[AM05] (100)-oriented In4GaAs2Sb3 surface in No. 119, 8.9 Å film: ionisation energy = 4.39 eV
[TM] (110)-oriented AgBSe2 surface in No. 122, 4.0 Å film: ionisation energy = 5.92 eV
[r2SCAN meta-GGA] InPO4 in I-4, (100) surface, 5.2 Å film: ionisation energy = 8.47 eV
[PBEsol+SOC] Pt3Se4Te2, isolated sheet (remark: doubtful): ionisation energy = 4.79 eV
[r2SCAN meta-GGA] NiWO4 in P21/c, (010) surface, 7.0 Å film: ionisation energy = 7.36 eV
[DFT (PBEsol)] (001)-oriented CsLiCu2Br4 surface in No. 23, 13.5 Å film: ionisation energy = 5.40 eV
[HSE06 hybrid DFT] InBiTe in Pnma, (010) surface, 8.9 Å film: ionisation energy = 4.74 eV
[HSE06 hybrid DFT] (100)-oriented Li3BrI2 surface in No. 44, 10.9 Å film: ionisation energy = 7.26 eV
[r2SCAN meta-GGA] (110)-oriented MgAgP surface in No. 216, 10.7 Å film: ionisation energy = 4.23 eV
[DFT (PBEsol)] (11-20)-oriented AlBAs2 surface in No. 160, 3.7 Å film: ionisation energy = 5.42 eV
[SOGGA] NpSeO5, Sc-for-Np substitution (Sc(Np)) in a sheet, 1 in 4: ionisation energy = 7.56 eV
[r2SCAN+rVV10] molybdenum ditelluride in No. 187, isolated sheet, 1 layer: ionisation energy = 5.07 eV; vs experimental value: MoTe2 (P63/mmc): ionisation energy = 4.9 eV ((0001) face, photoemission)
[DFT-LDA] TaAsO5, (100) slab, about 10 Å thick (on the ordered crystal's own axes): ionisation energy = 7.96 eV
[r2SCAN+D3(BJ)-ATM] CaPS3, neutral Ca vacancy (V(Ca)) in a sheet, 40-atom cell (remark: doubtful): ionisation energy = 7.05 eV
[r2SCAN meta-GGA] (010)-oriented CsVCl6 surface in No. 12, 17.2 Å film: ionisation energy = 7.41 eV
[r2SCAN meta-GGA] (100)-oriented Rb2MgClBr3 surface in No. 71, 7.5 Å film: ionisation energy = 5.71 eV
[vdW-DF-cx] AlTe in C2/m, sheet, 2 layers: ionisation energy = 4.91 eV
[DFT (PBEsol)] (010)-oriented ScGaN2 surface in No. 12, 6.2 Å film (remark: doubtful: the cells may differ in a second way, such as a distortion that only some of them made, so their differences needn't come from the stated change): ionisation energy = 4.14 eV
[LAK] (100)-oriented magnesium sulfate surface in No. 141, 9.9 Å film: ionisation energy = 8.28 eV
[r2SCAN meta-GGA] (010)-oriented MgHg2S3 surface in No. 44, 18.4 Å film: ionisation energy = 6.32 eV
[DFT-LDA] Ga4Se3S in No. 26, isolated sheet, 1 layer (remark: doubtful): ionisation energy = 6.11 eV
[DFT (PBEsol)] (10-10)-oriented GaAl2As3 surface in No. 186, 6.9 Å film: ionisation energy = 5.25 eV
[DFT (PBEsol)] Cs3Te2Se2 in P-1, (110) surface, 8.8 Å film: ionisation energy = 3.28 eV
[DFT (PBEsol)] (100)-oriented Cd4HgS4Se surface in No. 44, 8.3 Å film: ionisation energy = 5.74 eV
[vdW-DF3-opt2] (100)-oriented Cs2AgAuCl6 surface in No. 139, 14.4 Å film: ionisation energy = 6.51 eV
[r2SCAN meta-GGA] ramsdellite TiO2 in Pnma, (100) surface, 14.1 Å film: ionisation energy = 8.34 eV; vs experimental value: TiO2 (anatase, I41/amd): ionisation energy = 7.3 eV (valence band maximum relative to vacuum)
[HSE06 hybrid DFT] BaSiSe3 in C2/m, (001) surface, 21.3 Å film: ionisation energy = 5.50 eV
[r2SCAN+D4] (100)-oriented Cd2ZnTe3 surface in No. 5, 20.2 Å film: ionisation energy = 5.48 eV
[r2SCAN meta-GGA] Si2Se in No. 63, isolated sheet, 1 layer: ionisation energy = 4.90 eV
[r2SCAN+SOC] rhombohedral BaBiO3 in R-3, (10-10) surface, 3.6 Å film: ionisation energy = 5.28 eV
[vdW-DF2] (11-20)-oriented LaAuO surface in No. 166, 4.1 Å film: ionisation energy = 4.10 eV
[SG4] W2MoS4Te2 in Cm, sheet, 1 layer (remark: doubtful): ionisation energy = 4.66 eV